Computed values

PBEsol predicts that tetragonal YPdAuAg (I-4m2) has a formation enthalpy of -0.62 eV atom⁻¹.